First-principles data

Calculations on the (001) face of BaCuAs [P2_13] (d_slab = 16.5 Å) with HSEsol yield an ionization energy of 3.3 eV.

Calculations on Hf3Se [Cmcm] with r2SCAN yield a density of states within about 0.4 eV of the Fermi level of 0.606 states/eV per atom.

Calculations on a neutral chromium monovacancy (V_Cr) (4-fold site) in RbCrCl3 [P-1] (30-atom cell, chemical potentials of the pure elements) with r2SCAN+rVV10 (remark: not the ground state; doubtful: it includes the strain energy of another functional's geometry) yield a defect formation energy of 0.3 eV.

Calculations on Lu2SnGeO7 [Imma] with MACE-MPA-0 (machine-learned potential) yield a bulk modulus of 204 GPa.

Calculations on Sb2AsS2 [C2/m] with HSE06+D3 yield a theoretical widest gap near the Fermi level of 0.645 eV and a theoretical gap between filled and empty levels of 0.645 eV.

Calculations on the (010) face of In5P4Sb [Cm] (d_slab = 8.5 Å) with r2SCAN+D3(BJ)-ATM yield an ionization energy of 5.3 eV.

Calculations on a phosphorus dopant on a tellurium site (P_Te) (next to 3 Be and 1 Zn) in Be3HgZn2Te6 [P3m1] (1/18 substitution) with LDA (remark: doubtful: it includes the strain energy of another functional's geometry) yield a substitution energy of 0.9 eV.

With r2SCAN, we obtain for a zirconium dopant on a hafnium site (Zr_Hf) (11-fold site) in Hf2Ge [P-62m] (1/18 substitution) a substitution energy of -0.3 eV.

Calculations on Mg substituting for Mn in NbVMn2 [P4/mmm] (12.5% Mg) with v2-sregTM yield a density of states within about 0.4 eV of the Fermi level of 0.601 states/eV per atom.

Calculations on willemite (zinc orthosilicate) with r2SCAN-L (remark: doubtful: it includes the strain energy of another functional's geometry) yield an energy of formation of -2.2 eV/atom. Experiment gives it a formation enthalpy of -1636.5 kJ/mol (willemite, 298 K).

With PBEsol, we obtain for Ta2WCo9 [P-3m1] a density of states within about 0.4 eV of the Fermi level of 0.943 states/eV per atom, a shear modulus (Hill average) of 163.5 GPa, a Young's modulus (Hill average) of 411.9 GPa, an elastic constant C11 of 526.5 GPa, an elastic constant C12 of 178.2 GPa and an elastic constant C13 of 152.1 GPa.

With HSE06, we obtain for Al2Ga4P5As [P1] a mean distance from Al to its 4 nearest neighbours of 2.386 Å.